vdW-DF2 gives SiMe3(OEt) adsorbed on bare β-Mo2N(001) (adsorbed as the whole molecule, 0.69 per square nanometre) (remark: the same calculation in r2SCAN+rVV10 missed its lab check; the surface is metastable, as it has a lower form) an adsorption energy (negative if bound) of -0.84 eV.
r²SCAN predicts that W (Im-3m) (in compression along [100], other stresses relaxed) has a strain energy (at 0.8% compressive strain) of 1.5 meV/atom, a strain energy (at 2% compressive strain) of 9.6 meV/atom, a strain energy (at 4% compressive strain) of 39.2 meV/atom, a strain energy (at 6% compressive strain) of 90.4 meV/atom, a strain energy (at 8% compressive strain) of 164.8 meV/atom and a strain energy (at 10% compressive strain) of 261.3 meV/atom.
HSE06 on r2SCAN geometries gives a Ga atom (bonded to 4 O; 3.94 Å from the defect) at interstitial H (charge -1; as a hydroxyl; nearest metals Zn at 2.6 Å, In at 2.8 Å, Ga at 2.9 Å, Ga at 2.9 Å and In at 3.1 Å) in reduced-density amorphous InGaZnO4 (ρ = 5.53 g cm⁻³) (remark: such values missed their lab check; a learned potential made the glass; it may ionize in a larger cell; metals trap two of the electrons, and in HSE06 such forms are almost never as stable as charge +1) a quadrupole coupling C_Q of ⁷¹Ga of -11.1 MHz.
harmonic transition-state theory on rev-vdW-DF2 predicts that the surface reaction cyclo[CH(O)CH2CH2CHCHCH](ads) → cyclo[CH(O)CH2CHCHCHCH](ads) + H(ads) on Rh(111) (remark: this method missed its lab check on barriers) has a log10 of the forward rate constant in s⁻¹ (200 °C) of 8.8, a log10 of the forward rate constant in s⁻¹ (300 °C) of 9.5, a log10 of the forward rate constant in s⁻¹ (400 °C) of 10.0 and a log10 of the backward rate constant in s⁻¹ (300 °C, per site at unit coverages) of 7.3.
scalar-relativistic Hartree-Fock predicts that an isolated pair of neutral Al and Zn atoms (lowest electronic state found, spin-unrestricted) (remark: unlike r2SCAN's) has a net number of unpaired spins (1.6 Å apart) of 3 and a net number of unpaired spins (1.8 Å apart) of 3.
HSE06 on r2SCAN geometries gives a Ga atom (neighbours O at 1.83, 1.88, 1.89 and 1.96 Å; nearest metal Ga at 2.94 Å; 1.82 Å from the defect) at an O vacancy (charge +1; the missing O was bonded to 1 In and 2 Ga; nearest metals Ga at 1.8 Å, Ga at 1.9 Å, In at 2.2 Å, Ga at 3.0 Å and Ga at 3.2 Å) in a-In–Ga–Zn–O with cation ratio In:Ga:Zn = 1:4:1 (remark: a learned potential made the glass; this form is never the stable one in HSE06) a net s spin on the atom (in its PAW sphere) of 0.017 electrons, a net p spin on the atom (in its PAW sphere) of 0.022 electrons and a net d spin on the atom (in its PAW sphere) of 0.011 electrons.
transition-state theory on HSE06-D3(BJ)//r2SCAN+rVV10 with a CCSD(T) cluster correction predicts that the reaction SiH2Cl2(g) → SiHCl2* + H* (dissociative adsorption) at the two atoms of one dimer (bare Si and bare Si) on otherwise hydrogen-covered silicon (001)-(2×1) surface (in-plane supercell area 2.36 nm²) (remark: r2SCAN+rVV10 missed its lab check on barriers) has a log10 of the rate constant of crossing the barrier in s⁻¹ (from the adsorbed state, 800 °C) of 11.2.
B2GP-PLYP-D3(BJ)//ωB97X-D3(BJ) gives gaseous Si(SiCl3)Cl (name: chloro(trichlorosilyl)silicon) a vertical ionization energy of 8.89 eV and an adiabatic ionization energy of 8.41 eV.
HSE06 ΔSCF on r2SCAN+rVV10 geometries predicts that an O atom (bonded to H and P; donating an H bond to O; O-P 1.55 Å) of intact adsorbed BuPO3H2 on hydroxylated monoclinic HfO2(-111), with 2.3 terminal OH and 2.3 bridging OH per nm² (coverage 0.76 per nm²) (remark: its lab check passed, but had no case like this; at best metastable, as a reacted form is lower) has a core-level O 1s binding energy (from the vacuum level of the adsorbate-free surface, calibrated to one measured line) of 537.37 eV and a core-level O 1s binding-energy shift (relative to the substrate's own line) of 2.17 eV.
RPBE//rev-vdW-DF2 predicts that the reaction SiCl3N(C(CH3)(NCH3))(CH3)* → Me-amd* + SiCl3* on Si-terminated IrSi(011) (axes b < a < c) (Me-amd: N,N'-dimethylacetamidinate) (remark: not checked against measurements; a lower, chelated state may have been missed) has a reaction energy (each species adsorbed separately) of -1.56 eV.
RPBE//rev-vdW-DF2 predicts that an adsorbate layer of CH3O on Mo5Si3(110) with Si termination (slab cell with a surface area of 1.01 nm²) (remark: not checked against measurements; the surface itself rearranges) has a mean formation energy per adsorbate (9.9 per nm², against CH4(g), H2O(g) and H2(g)) of 1.35 eV.
a mean-field microkinetic model on rev-vdW-DF2 (worse than guessing on published processes) predicts that thermal ALD of Ru on Ru(10-15) from Ru(acac)3, then O2 (doses: 10 Pa for 2 s then 100 Pa for 10 s, with 5 s purges, acac: acetylacetonate) (remark: this model missed its lab check; every site acts as a step edge in the model; the precursor already loosens a ligand as it lands; the model has no sink for the precursor's carbon, so any that stays limits growth; saturation is unsure, as dense layers rebuild the surface; self-limited growth, with solid RuO2 favoured) has a net Ru growth per cycle (100 °C) of 0.64 atoms/nm².